When beryllium diffusion by exchange with a vacancy in OsAl [Pm-3m, No. 221] (on Os's site, paired with a vacancy of Os, rich limits set by the pure elements or spontaneous vacancies, ignoring other compounds) is calculated with DFT (r2SCAN) (remark: this method missed its lab check; an upper bound; diffusion in real samples may be far faster), the Q with thermal equilibrium vacancies (Os-rich limit) is 4.08 eV and the Q with thermal equilibrium vacancies (Al-rich limit) is 3.19 eV. When scandium diffusion by exchange with a vacancy in rhodium silicide (RhSi) [Pnma, No. 62] (on Rh's site, paired with a vacancy of Rh, axes b < a < c, rich limits set by the pure elements or spontaneous vacancies, ignoring other compounds) is calculated with PBEsol on r2SCAN geometries (remark: the same calculation in r2SCAN missed its lab check; an upper bound; diffusion in real samples may be far faster), the Q with thermal equilibrium vacancies (Rh-rich limit) is 5.50 eV and the Q with thermal equilibrium vacancies (Si-rich limit) is 3.73 eV. We ran PBEsol on r2SCAN geometries on rhenium diffusion by exchange with a vacancy in tantalum disilicide (TaSi2) [P6_222, No. 180] (on Ta's site, paired with a vacancy of Ta, rich limits set by the pure elements or spontaneous vacancies, ignoring other compounds) (remark: the same calculation in r2SCAN missed its lab check; an upper bound; diffusion in real samples may be far faster) and found that its Q with thermal equilibrium vacancies (Ta-rich limit) is 8.78 eV and its Q with thermal equilibrium vacancies (Si-rich limit) is 7.04 eV. We ran DFT (r2SCAN) on lanthanum diffusion by exchange with a vacancy in zirconium (Zr) [P6_3/mmc, No. 194] (on Zr's site, paired with a vacancy of Zr) (remark: this method missed its lab check on differences between solutes) and found that its Q with thermal equilibrium vacancies is 2.74 eV and its Ea for diffusion at constant cv is 0.45 eV. We ran RPBE on r2SCAN geometries on Zn migration by the vacancy mechanism in VN [P-6m2] (on N's site, paired with a vacancy of N, rich limits set by the pure elements or spontaneous vacancies, ignoring other compounds) (remark: the same calculation in r2SCAN missed its lab check; an upper bound; a structure wasn't relaxed in its final electronic state; diffusion in real samples may be far faster) and found that its Q with thermal equilibrium vacancies (V-rich limit) is 3.29 eV and its Q with thermal equilibrium vacancies (N-rich limit) is 5.23 eV. When Ta migration by the vacancy mechanism in IrO2 [P42/mnm] (on Ir's site, paired with a vacancy of Ir, rich limits set by the pure elements or spontaneous vacancies, ignoring other compounds) is calculated with optB86b-vdW on r2SCAN geometries (remark: the same calculation in r2SCAN missed its lab check; a lower path may be missing; diffusion in real samples may be far faster), the Q with thermal equilibrium vacancies (Ir-rich limit) is 7.28 eV and the Q with thermal equilibrium vacancies (O-rich limit) is 4.45 eV. We ran PBEsol on r2SCAN geometries on Rh migration by the vacancy mechanism in NbSi2 [P6222] (on Nb's site, paired with a vacancy of Nb, rich limits set by the pure elements or spontaneous vacancies, ignoring other compounds) (remark: the same calculation in r2SCAN missed its lab check; an upper bound; diffusion in real samples may be far faster) and found that its Q with thermal equilibrium vacancies (Nb-rich limit) is 8.50 eV and its Q with thermal equilibrium vacancies (Si-rich limit) is 6.52 eV. When Ru migration by the vacancy mechanism in RuAl [Pm-3m] (self-diffusion, rich limits set by the pure elements or spontaneous vacancies, ignoring other compounds) is calculated with RPBE on r2SCAN geometries (remark: the same calculation in r2SCAN missed its lab check; diffusion in real samples may be far faster), the Q with thermal equilibrium vacancies (Ru-rich limit) is 3.63 eV and the Q with thermal equilibrium vacancies (Al-rich limit) is 2.36 eV. We ran optB86b-vdW on r2SCAN geometries on Be migration by the vacancy mechanism in Al [Fm-3m] (on Al's site, paired with a vacancy of Al) (remark: the same calculation in r2SCAN missed its lab check on differences between solutes) and found that its Q with thermal equilibrium vacancies is 0.99 eV and its Ea for diffusion at constant cv is 0.46 eV. We ran optB86b-vdW on r2SCAN geometries on osmium diffusion by exchange with a vacancy in Ru2Al3 [I4/mmm, No. 139] (on Ru's site, paired with a vacancy of Ru, rich limits set by the pure elements or spontaneous vacancies, ignoring other compounds) (remark: the same calculation in r2SCAN missed its lab check; an upper bound; diffusion in real samples may be far faster) and found that its Q with thermal equilibrium vacancies (Ru-rich limit) is 5.32 eV and its Q with thermal equilibrium vacancies (Al-rich limit) is 3.65 eV. When antimony diffusion by exchange with a vacancy in RuTi [Pm-3m, No. 221] (on Ti's site, paired with a vacancy of Ti, rich limits set by the pure elements or spontaneous vacancies, ignoring other compounds) is calculated with RPBE on r2SCAN geometries (remark: the same calculation in r2SCAN missed its lab check; diffusion in real samples may be far faster), the Q with thermal equilibrium vacancies (Ru-rich limit) is 4.18 eV and the Q with thermal equilibrium vacancies (Ti-rich limit) is 5.66 eV. When gallium diffusion by exchange with a vacancy in Ti2AlN [P6_3/mmc, No. 194] (on Al's site, paired with a vacancy of Al) is calculated with PBEsol on r2SCAN geometries (remark: the same calculation in r2SCAN missed its lab check; diffusion in real samples may be far faster), the activation energy of diffusion with equilibrium vacancies, referenced to bulk Al is 3.87 eV. We ran PBEsol on r2SCAN geometries on silicon diffusion by exchange with a vacancy in hafnium monocarbide (HfC) [Fm-3m, No. 225] (on C's site, paired with a vacancy of C, rich limits set by the pure elements or spontaneous vacancies, ignoring other compounds) (remark: the same calculation in r2SCAN missed its lab check; diffusion in real samples may be far faster) and found that its Q with thermal equilibrium vacancies (Hf-rich limit) is 2.88 eV and its Q with thermal equilibrium vacancies (C-rich limit) is 4.10 eV. When gold diffusion by exchange with a vacancy in niobium trialuminide (NbAl3) [I4/mmm, No. 139] (on Al's site, paired with a vacancy of Al, rich limits set by the pure elements or spontaneous vacancies, ignoring other compounds) is calculated with PBEsol on r2SCAN geometries (remark: the same calculation in r2SCAN missed its lab check; diffusion in real samples may be far faster), the Q with thermal equilibrium vacancies (Nb-rich limit) is 3.54 eV and the Q with thermal equilibrium vacancies (Al-rich limit) is 4.11 eV. When iridium diffusion by exchange with a vacancy in ruthenium monosilicide (RuSi) [Pm-3m, No. 221] (on Si's site, paired with a vacancy of Si, rich limits set by the pure elements or spontaneous vacancies, ignoring other compounds) is calculated with DFT (r2SCAN) (remark: this method missed its lab check; an upper bound; diffusion in real samples may be far faster), the Q with thermal equilibrium vacancies (Ru-rich limit) is 1.90 eV and the Q with thermal equilibrium vacancies (Si-rich limit) is 2.17 eV. When yttrium diffusion by exchange with a vacancy in Ta2AlC [P6_3/mmc, No. 194] (starting from Y on Al's site and a vacancy of Al, whose lowest pair has Y moved to Ta's site) is calculated with PBEsol on r2SCAN geometries (remark: the same calculation in r2SCAN missed its lab check; an upper bound; diffusion in real samples may be far faster), the activation energy of diffusion with equilibrium vacancies, referenced to bulk Al is 3.79 eV. We ran optB86b-vdW on r2SCAN geometries on silver diffusion by exchange with a vacancy in niobium monocarbide (NbC) [Fm-3m, No. 225] (on C's site, paired with a vacancy of C, rich limits set by the pure elements or spontaneous vacancies, ignoring other compounds) (remark: the same calculation in r2SCAN missed its lab check; diffusion in real samples may be far faster) and found that its Q with thermal equilibrium vacancies (Nb-rich limit) is 3.09 eV and its Q with thermal equilibrium vacancies (C-rich limit) is 3.22 eV. We ran DFT (r2SCAN) on Hf migration by the vacancy mechanism in W2C [P-31m] (on W's site, paired with a vacancy of W, rich limits set by the pure elements or spontaneous vacancies, ignoring other compounds) (remark: this method missed its lab check; diffusion in real samples may be far faster) and found that its Q with thermal equilibrium vacancies (W-rich limit) is 4.38 eV and its Q with thermal equilibrium vacancies (C-rich limit) is 4.34 eV. When Hf migration by the vacancy mechanism in TaN [P-62m] (on Ta's site, paired with a vacancy of Ta, rich limits set by the pure elements or spontaneous vacancies, ignoring other compounds) is calculated with PBEsol on r2SCAN geometries (remark: the same calculation in r2SCAN missed its lab check; may not be converged with the cell's size; diffusion in real samples may be far faster), the Q with thermal equilibrium vacancies (Ta-rich limit) is 6.81 eV and the Q with thermal equilibrium vacancies (N-rich limit) is 4.13 eV. When Mg migration by the vacancy mechanism in Os [P63/mmc] (on Os's site, paired with a vacancy of Os) is calculated with optB86b-vdW on r2SCAN geometries (remark: the same calculation in r2SCAN missed its lab check on differences between solutes), the Q with thermal equilibrium vacancies is 6.03 eV and the Ea for diffusion at constant cv is 2.72 eV. When iron diffusion by exchange with a vacancy in Ni2Al3 [P-3m1, No. 164] (on Al's site, paired with a vacancy of Al, rich limits set by the pure elements or spontaneous vacancies, ignoring other compounds) is calculated with PBEsol on r2SCAN geometries (remark: the same calculation in r2SCAN missed its lab check; diffusion in real samples may be far faster), the Q with thermal equilibrium vacancies (Ni-rich limit) is 2.98 eV and the Q with thermal equilibrium vacancies (Al-rich limit) is 4.01 eV. We ran RPBE on r2SCAN geometries on bismuth diffusion by exchange with a vacancy in molybdenum monocarbide (MoC) [P-6m2, No. 187] (on Mo's site, paired with a vacancy of Mo, rich limits set by the pure elements or spontaneous vacancies, ignoring other compounds) (remark: the same calculation in r2SCAN missed its lab check; diffusion in real samples may be far faster) and found that its Q with thermal equilibrium vacancies (Mo-rich limit) is 7.68 eV and its Q with thermal equilibrium vacancies (C-rich limit) is 7.31 eV. We ran PBEsol on r2SCAN geometries on nickel diffusion by exchange with a vacancy in iridium monosilicide (IrSi) [Pnma, No. 62] (on Si's site, paired with a vacancy of Si, axes b < a < c, rich limits set by the pure elements or spontaneous vacancies, ignoring other compounds) (remark: the same calculation in r2SCAN missed its lab check; an upper bound; diffusion in real samples may be far faster) and found that its Q with thermal equilibrium vacancies (Ir-rich limit) is 2.54 eV and its Q with thermal equilibrium vacancies (Si-rich limit) is 3.99 eV. We ran RPBE on r2SCAN geometries on lanthanum diffusion by exchange with a vacancy in palladium silicide (Pd2Si) [P-62m, No. 189] (on Pd's site, paired with a vacancy of Pd, rich limits set by the pure elements or spontaneous vacancies, ignoring other compounds) (remark: the same calculation in r2SCAN missed its lab check; the whole cell distorts, so it may depend on the cell's size; diffusion in real samples may be far faster) and found that its Q with thermal equilibrium vacancies (Pd-rich limit) is 2.18 eV and its Q with thermal equilibrium vacancies (Si-rich limit) is 1.18 eV.